{"compound": "CaPtSi", "space_group": "Pnma, No. 62", "method": "r2SCAN", "states at the Fermi level [per eV per atom]": 0.44}
{"compound": "Pd6AuAl2", "space_group": "Fmmm, No. 69", "method": "r2SCAN", "states at the Fermi level [per eV per atom]": 0.35}
{"compound": "UBi2", "space_group": "P4/nmm, No. 129", "method": "r2SCAN+rVV10", "states at the Fermi level [per eV per atom]": 0.63}
{"compound": "Sr3Cu4Zn4", "space_group": "Immm", "method": "r2SCAN", "states at the Fermi level [per eV per atom]": 0.52}
{"compound": "ScNb2Al", "space_group": "P4/mmm, No. 123", "method": "r2SCAN", "states at the Fermi level [per eV per atom]": 0.60}
{"compound": "YSc2ZrAs4", "space_group": "P2/m, No. 10", "method": "r2SCAN", "states at the Fermi level [per eV per atom]": 0.23}
{"compound": "TaW4Cr", "space_group": "P4/mmm, No. 123", "method": "r2SCAN", "states at the Fermi level [per eV per atom]": 0.42}
{"compound": "CaAgIn2", "space_group": "Cmcm, No. 63", "method": "r2SCAN", "states at the Fermi level [per eV per atom]": 0.26}
{"compound": "Ca2Cu3ZnGe4", "space_group": "P-4m2, No. 115", "method": "r2SCAN", "states at the Fermi level [per eV per atom]": 0.32}
{"compound": "Ba2Ni3As4", "space_group": "Fmmm, No. 69", "method": "r2SCAN", "states at the Fermi level [per eV per atom]": 0.50}
{"compound": "Tl3CdBr6", "space_group": "P2_1/c, No. 14", "method": "r2SCAN+rVV10", "states at the Fermi level [per eV per atom]": 0.36}
{"compound": "HfCrFe", "space_group": "Imma, No. 74", "method": "r2SCAN", "states at the Fermi level [per eV per atom]": 0.66}